1. the gas-phase reaction GaEt3(OMe2) → GaEt3 + Me2O: a collision-limit estimate on r2SCAN-D4//PBE0-D3(BJ) (remark: not checked against measurements; at the collision or kT/h limit) upper bound on log10(k∞/s⁻¹) at 300 °C 13.1
2. the gas-phase reaction SiMe3I → SiMe3 + I: a collision-limit estimate on CCSD(T)//PBE0-D3(BJ) (remark: not checked against measurements) upper bound on log10(k∞/s⁻¹) at 200 °C -20.6, upper bound on log10(k∞/s⁻¹) at 300 °C -14.1, upper bound on log10(k∞/s⁻¹) at 400 °C -9.6
3. gas-phase reaction ScCp2(OSiMe3) → ScCp2 + OSiMe3: a collision-limit estimate on PBE0-D3(BJ) (remark: not checked against measurements) upper bound on log10(k∞/s⁻¹) at 200 °C -34.9, upper bound on log10(k∞/s⁻¹) at 300 °C -25.3, upper bound on log10(k∞/s⁻¹) at 400 °C -18.6
4. gas-phase reaction LiCl → Li + Cl: a collision-limit estimate on PBE0-D3(BJ) (remark: not checked against measurements) upper bound on log10(k∞/s⁻¹) at 200 °C -34.8, upper bound on log10(k∞/s⁻¹) at 300 °C -26.1, upper bound on log10(k∞/s⁻¹) at 400 °C -20.0
5. gas-phase reaction COF2 → COF + F: a collision-limit estimate on ωB97M-V//PBE0-D3(BJ) (remark: not checked against measurements) upper bound on log10(k∞/s⁻¹) at 200 °C -38.7, upper bound on log10(k∞/s⁻¹) at 300 °C -28.8, upper bound on log10(k∞/s⁻¹) at 400 °C -21.9
6. the gas-phase reaction NCl2 → NCl + Cl: a collision-limit estimate on ωB97M-V//PBE0-D3(BJ) (remark: not checked against measurements) upper bound on log10(k∞/s⁻¹) at 200 °C -5.2, upper bound on log10(k∞/s⁻¹) at 300 °C -1.5, upper bound on log10(k∞/s⁻¹) at 400 °C 1.1
7. gas-phase reaction Fe(C5Me5)2 → Fe(C5Me5) + C5Me5: a collision-limit estimate on PBE0-D3(BJ) (remark: not checked against measurements; the functionals disagree widely) upper bound on log10(k∞/s⁻¹) at 200 °C -18.7, upper bound on log10(k∞/s⁻¹) at 300 °C -11.2, upper bound on log10(k∞/s⁻¹) at 400 °C -6.0
8. gas-phase reaction Sc(NMe2)3 → Sc(NMe2)2 + NMe2: a collision-limit estimate on PBE0-D3(BJ) (remark: not checked against measurements) upper bound on log10(k∞/s⁻¹) at 200 °C -18.3, upper bound on log10(k∞/s⁻¹) at 300 °C -11.6, upper bound on log10(k∞/s⁻¹) at 400 °C -7.0
9. gas-phase reaction MoCl5(OMe2) → MoCl5 + Me2O: a collision-limit estimate on PBE0-D3(BJ) (remark: not checked against measurements) upper bound on log10(k∞/s⁻¹) at 200 °C 11.6, upper bound on log10(k∞/s⁻¹) at 300 °C 12.6
10. gas-phase reaction BBr3(PH3) → BBr3 + PH3: a collision-limit estimate on ωB97M(2)//PBE0-D3(BJ) (remark: not checked against measurements; at the collision or kT/h limit) upper bound on log10(k∞/s⁻¹) at 300 °C 13.1
11. gas-phase reaction [InH2I]2 → 2 InH2I: a collision-limit estimate on ωB97M(2)//PBE0-D3(BJ) (remark: not checked against measurements) upper bound on log10(k∞/s⁻¹) at 200 °C 5.7, upper bound on log10(k∞/s⁻¹) at 300 °C 7.9, upper bound on log10(k∞/s⁻¹) at 400 °C 9.4
12. gas-phase reaction PtMe2(PMe3)2 → PtMe(PMe3)2 + Me: a collision-limit estimate on r2SCAN-D4//PBE0-D3(BJ) (remark: not checked against measurements) upper bound on log10(k∞/s⁻¹) at 200 °C -8.5, upper bound on log10(k∞/s⁻¹) at 300 °C -3.6, upper bound on log10(k∞/s⁻¹) at 400 °C -0.2
13. gas-phase reaction Al(SiH3)Cl2 → Al(SiH3)Cl + Cl: a collision-limit estimate on ωB97M(2)//PBE0-D3(BJ) (remark: not checked against measurements) upper bound on log10(k∞/s⁻¹) at 200 °C -36.1, upper bound on log10(k∞/s⁻¹) at 300 °C -26.7, upper bound on log10(k∞/s⁻¹) at 400 °C -20.2
14. the gas-phase reaction Pt(CO)3 → Pt(CO)2 + CO: a collision-limit estimate on ωB97M(2)//PBE0-D3(BJ) (remark: not checked against measurements) upper bound on log10(k∞/s⁻¹) at 200 °C 8.0, upper bound on log10(k∞/s⁻¹) at 300 °C 9.7, upper bound on log10(k∞/s⁻¹) at 400 °C 10.8
15. gas-phase reaction SnH3Cl → SnH3 + Cl: a collision-limit estimate on CCSD(T)//PBE0-D3(BJ) (remark: not checked against measurements) upper bound on log10(k∞/s⁻¹) at 200 °C -25.5, upper bound on log10(k∞/s⁻¹) at 300 °C -18.2, upper bound on log10(k∞/s⁻¹) at 400 °C -13.1
16. gas-phase reaction SiMe3(iPr) → SiMe3 + iPr: a collision-limit estimate on CCSD(T)//PBE0-D3(BJ) (remark: not checked against measurements) upper bound on log10(k∞/s⁻¹) at 200 °C -19.3, upper bound on log10(k∞/s⁻¹) at 300 °C -12.5, upper bound on log10(k∞/s⁻¹) at 400 °C -7.7
17. the gas-phase reaction Bi(NMe2)3 → Bi(NMe2)2 + NMe2: a collision-limit estimate on ωB97M(2)//PBE0-D3(BJ) (remark: not checked against measurements) upper bound on log10(k∞/s⁻¹) at 200 °C -1.4, upper bound on log10(k∞/s⁻¹) at 300 °C 2.4, upper bound on log10(k∞/s⁻¹) at 400 °C 5.0
18. gas-phase reaction Pd(triaz)2 → Pd(triaz) + triaz, triaz: 1,3-diisopropyltriazenido: a collision-limit estimate on ωB97M-V//PBE0-D3(BJ) (remark: not checked against measurements) upper bound on log10(k∞/s⁻¹) at 200 °C -12.1, upper bound on log10(k∞/s⁻¹) at 300 °C -6.0, upper bound on log10(k∞/s⁻¹) at 400 °C -1.8
19. gas-phase reaction Ir(triaz)3 → Ir(triaz)2 + triaz, triaz: 1,3-diisopropyltriazenido: a collision-limit estimate on ωB97M-V//PBE0-D3(BJ) (remark: not checked against measurements) upper bound on log10(k∞/s⁻¹) at 200 °C -11.1, upper bound on log10(k∞/s⁻¹) at 300 °C -5.2, upper bound on log10(k∞/s⁻¹) at 400 °C -1.1
20. gas-phase reaction Pb(NMe2)2 → Pb(NMe2) + NMe2: a collision-limit estimate on ωB97M(2)//PBE0-D3(BJ) (remark: not checked against measurements) upper bound on log10(k∞/s⁻¹) at 200 °C -2.6, upper bound on log10(k∞/s⁻¹) at 300 °C 1.2, upper bound on log10(k∞/s⁻¹) at 400 °C 3.8
21. gas-phase reaction Ta(iPr)F4 → TaF4 + iPr: a collision-limit estimate on CCSD(T)//PBE0-D3(BJ) (remark: not checked against measurements) upper bound on log10(k∞/s⁻¹) at 200 °C -10.3, upper bound on log10(k∞/s⁻¹) at 300 °C -5.1, upper bound on log10(k∞/s⁻¹) at 400 °C -1.5
22. gas-phase reaction AlF3 → AlF2 + F: a collision-limit estimate on ωB97M(2)//PBE0-D3(BJ) (remark: not checked against measurements) upper bound on log10(k∞/s⁻¹) at 200 °C -52.1, upper bound on log10(k∞/s⁻¹) at 300 °C -40.0, upper bound on log10(k∞/s⁻¹) at 400 °C -31.4
23. gas-phase reaction PMe2(nPr) → PMe2 + nPr: a collision-limit estimate on PBE0-D3(BJ) (remark: not checked against measurements) upper bound on log10(k∞/s⁻¹) at 200 °C -11.8, upper bound on log10(k∞/s⁻¹) at 300 °C -6.3, upper bound on log10(k∞/s⁻¹) at 400 °C -2.4
24. gas-phase reaction Ru(C2Me2)(CO)4 → Ru(CO)4 + butyne, C2Me2: 2-butyne, butyne: 2-butyne: a collision-limit estimate on CCSD(T)//PBE0-D3(BJ) (remark: not checked against measurements) upper bound on log10(k∞/s⁻¹) at 200 °C 6.8, upper bound on log10(k∞/s⁻¹) at 300 °C 8.9, upper bound on log10(k∞/s⁻¹) at 400 °C 10.4
25. gas-phase reaction SbCl2(OSiMe3) → SbCl2 + OSiMe3: a collision-limit estimate on PBE0-D3(BJ) (remark: not checked against measurements) upper bound on log10(k∞/s⁻¹) at 200 °C -20.4, upper bound on log10(k∞/s⁻¹) at 300 °C -13.4, upper bound on log10(k∞/s⁻¹) at 400 °C -8.5
26. gas-phase reaction RhCp(CO)(PEt3) → RhCp(PEt3) + CO: a collision-limit estimate on ωB97M-V//PBE0-D3(BJ) (remark: not checked against measurements; a ground state's spin is unsure) upper bound on log10(k∞/s⁻¹) at 200 °C -7.1, upper bound on log10(k∞/s⁻¹) at 300 °C -2.7, upper bound on log10(k∞/s⁻¹) at 400 °C 0.3
27. gas-phase reaction SiCl3(OCH2CF3) → SiCl3 + OCH2CF3: a collision-limit estimate on PBE0-D3(BJ) (remark: not checked against measurements) upper bound on log10(k∞/s⁻¹) at 200 °C -30.4, upper bound on log10(k∞/s⁻¹) at 300 °C -21.6, upper bound on log10(k∞/s⁻¹) at 400 °C -15.4
28. gas-phase reaction WF(OH)5 → W(OH)5 + F: a collision-limit estimate on ωB97M-V//PBE0-D3(BJ) (remark: not checked against measurements) upper bound on log10(k∞/s⁻¹) at 200 °C -29.1, upper bound on log10(k∞/s⁻¹) at 300 °C -21.0, upper bound on log10(k∞/s⁻¹) at 400 °C -15.3
29. gas-phase reaction TaCl4(NHtBu) → TaCl4 + NHtBu: a collision-limit estimate on CCSD(T)//PBE0-D3(BJ) (remark: not checked against measurements) upper bound on log10(k∞/s⁻¹) at 200 °C -17.3, upper bound on log10(k∞/s⁻¹) at 300 °C -10.9, upper bound on log10(k∞/s⁻¹) at 400 °C -6.3
30. gas-phase reaction ReO3(NH2) → ReO3 + NH2: a collision-limit estimate on PBE0-D3(BJ) (remark: not checked against measurements) upper bound on log10(k∞/s⁻¹) at 200 °C -24.4, upper bound on log10(k∞/s⁻¹) at 300 °C -17.0, upper bound on log10(k∞/s⁻¹) at 400 °C -11.9
31. gas-phase reaction WPhF5 → WF5 + Ph: a collision-limit estimate on r2SCAN-D4//PBE0-D3(BJ) (remark: not checked against measurements) upper bound on log10(k∞/s⁻¹) at 200 °C -8.1, upper bound on log10(k∞/s⁻¹) at 300 °C -3.2, upper bound on log10(k∞/s⁻¹) at 400 °C 0.2
32. gas-phase reaction SnF4(NH3) → SnF4 + NH3: a collision-limit estimate on r2SCAN-D4//PBE0-D3(BJ) (remark: not checked against measurements) upper bound on log10(k∞/s⁻¹) at 200 °C 3.8, upper bound on log10(k∞/s⁻¹) at 300 °C 6.1, upper bound on log10(k∞/s⁻¹) at 400 °C 7.7